Calculated properties

pristine In0.5Ga0.5As(110), surface Ga atom (bonded to 3 As, and to O of the adsorbate; 0.6 Å below the adsorbate-free surface's top heavy atom) beside intact adsorbed HCOOH, 0.69 nm⁻² coverage / r2SCAN on r2SCAN+rVV10 geometries (remark: the alloy is an ordered stand-in) / Bader charge of Ga (ground state) 0.86 e / Bader charge of Ga (with the core hole, counting its charge) 0.82 e
atomic Cl adsorbed on Si-terminated MnP-type RhSi(011) (axes b < a < c) precovered with 8.8 Cl per nm², 1.58 nm² cell / r2SCAN+rVV10//rev-vdW-DF2 (remark: the same calculation in rev-vdW-DF2 missed its lab check on clean surfaces) / adsorption energy (negative if bound) -2.77 eV / change in adsorption energy from the clean surface (positive if weaker) 0.96 eV
the reactant complex of the gas-phase protolysis TaH3Cp2 + HCOOH → TaH2(HCOO)Cp2 + H2, singlet / PW6B95-D3(BJ)//ωB97X-D3(BJ) (remark: not checked against measurements) / enthalpy at 298 K relative to the separated reactants -38.5 kJ/mol
amorphous InGaZnO4 surface carrying 6.9 × 10¹⁴ OH/cm², band of the C-N stretch of NH bonded to C and Si (mixed with the rock of CH3 bonded to C; Si-N stretch of NH bonded to C and Si; one mode per cell) at the reacting site before the step O-SiH2(NHtBu)* + H2O → O-SiH2(OH)* + tBuNH2 (earlier: SiH2(NHtBu)2 binds at O-H and loses NHtBu as tBuNH2), supercell cross-section 1.2 nm² / r2SCAN+rVV10 (remark: one small patch, and a learned potential made the glass) / mean length of the stretching bonds 1.481 Å / Cartesian force constant between the bond's two atoms (along the bond) 15.1 eV/Å² / share of the named motion in the band 39 %
amorphous In-Ga-Zn-O (In:Ga:Zn = 1:1:2), O atom (bonded to 1 Ga and 3 Zn; 2.50 Å from the defect) at an O vacancy with one H 2.2 Å away (charge -1; as H on metal; the missing O was bonded to 2 Ga and 1 Zn; the metals nearest to the vacant site are Ga at 1.6 Å, Zn at 1.7 Å, Ga at 2.7 Å, Zn at 3.1 Å and Zn at 3.2 Å) / LAK on r2SCAN geometries (remark: such values missed their lab check; a learned potential made the glass; metals trap two of the electrons, and in HSE06 such forms are almost never as stable as charge +1; includes a lasting rearrangement of the glass) / quadrupole coupling C_Q of ¹⁷O -1.99 MHz
amorphous In-Ga-Zn oxide (In:Ga:Zn = 2:1:1), In atom (bonded to 4 O and 1 H; to 6 O without the defect; 1.97 Å from the defect) at an O vacancy holding two H (charge 0; as two H on metals; the missing O was bonded to 1 In, 2 Ga and 1 Zn; nearest metals Ga at 1.7 Å, Zn at 1.8 Å, In at 2.2 Å, Ga at 3.1 Å and In at 3.7 Å) / DFT-r2SCAN (remark: such values missed their lab check, which had only other elements; a learned potential made the glass) / quadrupole coupling C_Q of ¹¹⁵In 208 MHz / field-gradient asymmetry η 0.51
the gas-phase dissociative ionization e⁻ + Cu(nacnac)(NCMe) → Cu(NCMe)⁺ + nacnac + 2 e⁻, NCMe: acetonitrile, nacnac: N,N'-dimethyl-2,4-pentanediiminato / ωB97M-V//ωB97X-D3(BJ) (remark: not checked against measurements) / thermochemical threshold energy at 0 K 9.38 eV
α-cristobalite SiO2(101) with 4.9 Q³ silanols/nm², O atom (in H2IO3Si; bonded to O and Si) of the adsorbed product of the step O-SiH2I* + O3 → O-SiHI(OOOH)* (earlier: SiH2I2 binds at O-H and loses I as HI), 0.61 nm⁻² coverage / HSE06 ΔSCF on r2SCAN+rVV10 geometries (remark: its lab check passed, but had no case like this; the product may have lower forms) / core-level O 1s binding energy (from the vacuum level of the adsorbate-free surface, calibrated to one measured line) 539.07 eV / core-level O 1s binding-energy shift (relative to the substrate's own line) 1.11 eV
short-circuited Mo(110)/Hf0.5Zr0.5O2(001)/Mo(110) capacitor with a polar Pca2_1 film, 8 cation planes thick, ordered alloy, bcc Mo strained to fit the film, abrupt single-domain model, polarization counted from cubic fluorite, with 1/2 O added and 1/2 H added for each outermost cation at its top interface, at the bottom electrode / RPBE on r2SCAN+rVV10 geometries (remark: the same calculation in r2SCAN+rVV10 missed its lab check; includes any change in the interface's bonding) / change in the electron barrier on polarization switching (pointing away from the electrode minus toward it) 0.06 eV
NH2/H-terminated Si(100)-(2×1) (one of each per dimer, all NH2 on the same side of the dimer row), band of the bend of SiH bonded to three Si (2 modes per cell) at the reacting site after the step N-H* + Hf(NEtMe)4 → N-Hf(NEtMe)3* + HNEtMe, supercell cross-section 1.2 nm² / DFT-PBEsol (remark: not checked against measurements; the product may have lower forms; rough, from few k-points) / infrared intensity (per cell, summed over both in-plane directions) 560 km/mol
reaction of the HF2⁻ anion with SiH(GeH3)2–OH (model compound for SiGe) that cleaves the Si–O linkage in water, plus 3 explicit H2O, etchant conc. 1 M, proceeding associatively / PBE0-D3(BJ)/SMD//B3LYP-D4 (remark: this method missed its lab check; the change with temperature is unreliable) / log10 of the Eyring rate per bond in s⁻¹ (80 °C, 1 mol/L of etchant) 2.7
pristine (0001) facet of Co, ordered monolayer of the thiol C18H38S (R-SH → RS* + ½ H2, R = octadecyl), 5.44 molecules/nm², 2 per cell / BEEF-vdW on rev-vdW-DF2 geometries (remark: this kind of calculation missed its lab check; such changes were mostly too negative) / change in work function on coating -1.57 eV
gas-phase protolysis NbH3Cp2 + HCOOH → NbH2(HCOO)Cp2 + H2 / transition-state theory with Eckart tunneling on ωB97M-V//ωB97X-D3(BJ) (remark: this method missed its lab check on rates) / log10 of the rate constant in cm³ molecule⁻¹ s⁻¹ (100 °C, high-pressure limit) -27.1 / log10 of the rate constant in cm³ molecule⁻¹ s⁻¹ (200 °C, high-pressure limit) -24.3 / log10 of the rate constant in cm³ molecule⁻¹ s⁻¹ (300 °C, high-pressure limit) -22.4 / log10 of the rate constant in cm³ molecule⁻¹ s⁻¹ (400 °C, high-pressure limit) -21.0
product complex (PC) for the silylation TaBr5(g) + Si2Cl6(g) → Ta(SiCl3)Br4(g) + SiBrCl3(g), singlet spin state / PBE0-D3(BJ)//ωB97X-D3(BJ) (remark: not checked against measurements) / enthalpy at 298 K relative to the separated reactants 10.2 kJ/mol
moly disulfide, lattice Mo atom given an initial recoil energy, 2H, bonded to 6 S, 150 atoms at 0 K, r2SCAN+rVV10 lattice, kick [-1 0.73 0.27 -0.02], 55° off bond, 0.8 Å impact parameter with the Mo atom 3.1 Å ahead / r2SCAN molecular dynamics / greatest kinetic energy of any other atom (after a recoil of 6.91 eV) 0.5 eV / greatest kinetic energy of any other atom (after a recoil of 11.9 eV) 1.9 eV / greatest kinetic energy of any other atom (after a recoil of 14.3 eV) 2.3 eV / greatest kinetic energy of any other atom (after a recoil of 17.2 eV) 3.5 eV / greatest kinetic energy of any other atom (after a recoil of 20.6 eV) 5.0 eV / greatest kinetic energy of any other atom (after a recoil of 24.8 eV) 6.7 eV
HCHO* → HCO* + H* on Mo(110) precovered with 8.9 Cl/nm², cell cross-section 1.12 nm^2 / harmonic transition-state theory on r2SCAN+rVV10//rev-vdW-DF2 (remark: the same calculation in rev-vdW-DF2 missed its lab check on clean surfaces' barriers; the layer rearranges into a higher form than its reference, and a lower one may exist; any barrier to entering the layer is left out) / log10 of the reaction probability per collision from the gas (300 °C, if the layer doesn't block it) -1.1